According to r2SCAN+rVV10, Tl6Hg in R-3 has a cell volume per atom of 28.4 Å3/atom.